DFT results

*Al(CH₃)Cl₂ → *Al(CH₃)Cl + *Cl over Mo(111) by RPBE//rev-vdW-DF2 => transition-state energy relative to the adsorbed reactant 0.35 eV, transition-state energy relative to the gas-phase reactant -2.08 eV
reaction Rh(hfac)* → Rh* + hfac* on Rh(111), hfac: hexafluoroacetylacetonate by r2SCAN+rVV10//rev-vdW-DF2 (remark: the same calculation in rev-vdW-DF2 missed its lab check; the slab's lower magnetic state isn't used) => transition-state energy relative to the adsorbed reactant 0.32 eV
the reaction cyclo[CH2CH2CH2CHCH]* → cyclo[CH2CH2CHCHCH]* + H* on Ir(211) by optB88-vdW//rev-vdW-DF2 (remark: the same calculation in rev-vdW-DF2 missed its lab check) => transition-state energy relative to the adsorbed reactant 0.29 eV, transition-state energy relative to the gas-phase reactant -1.84 eV
*CH₂CHC → *CHCHC + *H over Ru(101̄5) by rev-vdW-DF2 (remark: this method missed its lab check) => transition-state energy relative to the adsorbed reactant 0.34 eV
decomposition of adsorbed SiIN(C(CH₃)(NCH₃))(CH₃) to adsorbed SiN(C(CH₃)(NCH₃))(CH₃) and adsorbed I over the Ru/Si-terminated (110) surface of RuSi in the CsCl structure by rev-vdW-DF2 (remark: this method missed its lab check; the surface itself rearranges) => transition-state energy relative to the adsorbed reactant 0.39 eV
the reaction SiHF* → SiF* + H* on Si-terminated PtSi(011) (axes b < a < c) by RPBE//rev-vdW-DF2 (remark: the barrier may be too low, as DFT didn't follow the whole path) => transition-state energy relative to the adsorbed reactant 0.58 eV
surface reaction cyclo[CCCH₂CHCHCHCHCH](ads) → cyclo[CCCH₂CHCHCCHCH](ads) + H(ads) on IrAl(110) with mixed Al/Ir termination by r2SCAN+rVV10//rev-vdW-DF2 (remark: the same calculation in rev-vdW-DF2 missed its lab check) => transition-state energy relative to the adsorbed reactant 1.37 eV
hydrogen loss from adsorbed (CH₃)₃CNH₂ ((CH₃)₃CNH₂* → (CH₃)₃CNH* + H*) on the Mo/Si-terminated (110) slab of tetragonal MoSi₂ by RPBE//rev-vdW-DF2 => transition-state energy relative to the adsorbed reactant 1.59 eV, transition-state energy relative to the gas-phase reactant 1.17 eV